First-principles data

Formula  Symmetry  Case  Theory  Remark  Result
gaseous ZrCl4(py)⁻  -  doublet, anion of: tetrachloro(pyridine)zirconium  ωB97X-D3(BJ)  -  Zr Hirshfeld charge 0.54 e; minimum Hirshfeld charge on a single Cl atom -0.32 e; maximum Hirshfeld partial charge among the Cl atoms -0.29 e; Hirshfeld charge on the pyridine ligand -0.33 e; Hirshfeld spin density on Zr 0.14; per-atom Cl Hirshfeld spin population 0.01
gallium mononitride  -  Si-on-N substitution, overall spin moment 1 μB when the defect charge is 0, 0 μB when it is -1  HISS  such values missed their lab check  emission FWHM at 0 K for electron capture in charge state 0 0.44 eV; 0 K emission peak width (FWHM) for capture of a VBM hole by the -1 charge state 0.41 eV
polar dissociation of an isolated W(CO)3(PH3) molecule to W(CO)3⁻ and PH3⁺ by electron impact  -  -  r2SCAN-D4//ωB97X-D3(BJ)  not checked against measurements  0 K thermochemical limit for the reaction 9.37 eV
clean CoSi2(111) surface with Si–Co–Si trilayer termination  -  C atom (bonded to H, 2 C and Hf; one of 5 alike) of intact adsorbed HfCp(NMe2)3, surface coverage 0.91 nm⁻²  RPBE ΔSCF on r2SCAN+rVV10 geometries  not checked against measurements; the hole is probably overscreened in this small cell; a charge-transfer final state, so the main line may lie higher  core-level C 1s binding-energy shift (relative to C bonded to H, 2 C and Hf in gaseous HfCp(NMe2)3, after adding the adsorbate-free surface's work function) 0.35 eV
single Ag atom on freestanding monolayer h-BN with a tetravacancy (one B and its three nearest neighbours missing)  -  -  HSE06+rVV10 on r2SCAN+rVV10 geometries  not checked against measurements; leaving the opening costs more  trans-sheet penetration energy barrier measured from the as-landed position 0.03 eV; Eb for penetration through the sheet, from the most stable site 0.08 eV
amorphous phase of In-Ga-Zn-O with 2:1:1 cation stoichiometry  -  nearest metal to an H on metal at an O vacancy holding one H (charge +1)  HSE06 ΔSCF on r2SCAN geometries  not checked against measurements; a learned potential made the glass; some sites include a lasting rearrangement of the glass  1σ scatter in ΔEB(In 3d) over 7 sites where the atom is In 0.19 eV; 1σ scatter in ΔEB(Zn 2p) over 6 sites where the atom is Zn 0.24 eV
dissociative ionization of gaseous SiO(OH)2 to SiO(OH)⁺ + OH + 2e⁻ by electron impact  -  -  ωB97M-V//ωB97X-D3(BJ)  not checked against measurements  0 K thermochemical limit for the reaction 14.50 eV
aqueous oxidation of the Si-Si bond of Si(OSiH3)(SiH3)2-SiH3 (a cluster model of silicon under its native oxide) by HO2⁻  -  stepwise oxidation mechanism, 3 additional explicit waters, etchant concentration 1 mol/L  r2SCAN-D4/SMD//B3LYP-D4  this method missed its lab check; rough, as its top isn't a saddle  activation free energy at 25 °C (largest rise from the reactants or any earlier minimum) 21.8 kJ mol⁻¹; log10 of the per-bond transition state theory rate in s⁻¹ at 25 °C in 1 M etchant 9.0
SnI2 + I⁺ + 2e⁻ channel in the electron ionization of gas-phase SnI3  -  -  B2GP-PLYP-D3(BJ)//ωB97X-D3(BJ)  not checked against measurements  0 K thermochemical limit for the reaction 11.30 eV
a-InGaO (In:Ga = 1:1)  -  In atom (bonded to 6 O; 2.57 Å from the defect) at interstitial H (charge -1; as a hydroxyl; nearest metals Ga at 2.5 Å, In at 2.6 Å, In at 2.8 Å, In at 2.9 Å and In at 3.0 Å)  r2SCAN  such values missed their lab check, which had only other elements; a learned potential made the glass; metals trap two of the electrons, and in HSE06 such forms are almost never as stable as charge +1; includes a lasting rearrangement of the glass  C_Q (e²qQ/h) of ¹¹⁵In -255 MHz; ηQ 0.27
β-trisilicon tetranitride  P63/m  H interstitial defect, defect charge +1, conc. 1E20 cm-3, temp. 300 K, relaxation-time approx., w/o free-carrier scattering  PBEsol (partly with r2SCAN force constants) + T-matrix and Boltzmann transport  the same calculation in r2SCAN missed its lab check on dopants that give free carriers; the defect's scattering is probably a little low; this method makes the pure crystal's conductivity far too high  phonon frequency at 50% cumulative lattice thermal conductivity 4.5 THz; Λph at 50% cumulative κph 230 nm
Cu(C2H3N3)(H2O)2⁺ (aq)  -  T-shaped, singlet, ligand bound by 1 ring N, protonated at ring N; ligand, in any protonation state: 1,2,3-triazole  ωB97M-V/SMD//B3LYP-D4 with no outer waters  -  ε_HOMO -8.990 eV; LUMO energy level (E_LUMO, potentially a diffuse state) 0.557 eV; solvation energy ΔE_solv in implicit solvent -253.1 kJ mol⁻¹; dipole moment μ about the centre of mass 3.68 D
Sr + Hg system (two neutral atoms in free space)  -  lowest electronic state found, relative to the separated-atom limit  scalar-relativistic CCSD(T)  not checked against measurements  interatomic potential at 2.8 Å 0.718 eV; interatomic potential at 3 Å 0.357 eV; interatomic potential at 3.25 Å 0.125 eV; interatomic potential at 3.5 Å 0.020 eV
L10 PtCd  -  (111) surface orientation, in-plane transport direction orthogonal to [1-10], no grain boundaries, purely diffuse surface scattering  r2SCAN + a Boltzmann size-effect model  not checked against measurements; its bulk resistivity comes from a calculation that missed its lab check  electrical resistivity as a 5 nm thin film at 295 K 10.5 μΩ·cm; electrical resistivity as a 10 nm thin film at 295 K 7.15 μΩ·cm; electrical resistivity as a 20 nm thin film at 295 K 5.25 μΩ·cm
Si0.5Ge0.5(100)-(2×1), with one H on each dimer atom  -  etch step (*Ge)2(*SiH)GeH + HCl(g) → (*Ge)2(*SiH)GeCl + H2(g) (HCl replacing H), surface unit cell of 1.22 nm²  RPBE//r2SCAN+rVV10  r2SCAN+rVV10 missed its lab check on barriers; one random arrangement of the alloy  energy barrier from the adsorbed state 1.28 eV; transition state energy with respect to the separated reactants 1.42 eV; reverse barrier from the adsorbed products 1.96 eV; maximum energy climb along the path through desorption, from any state to a later one 1.42 eV
aqueous [Co(C3H6NO3)(H2O)4]⁺  -  octahedral, quartet, ligand bound by 1 amine N and 1 carboxyl O, protonated at alcohol O; ligand, in any protonation state: L-serinate  B3LYP-D4/C-PCM with no outer waters  -  O–H bond length for the most positively charged H 0.971 angstrom; zero-point energy 529.2 kJ mol⁻¹; coordination number of Co 6